First-principles data

La3Sb2S (space group Immm) by r2SCAN+rVV10 -> interband ε2 (0.5 eV) 4.7, interband ε2 (0.75 eV) 1.5, interband ε2 (1 eV) 0.67, interband ε2 (1.25 eV) 1.1, interband ε2 (1.5 eV) 3.7, interband ε2 (2 eV) 6.9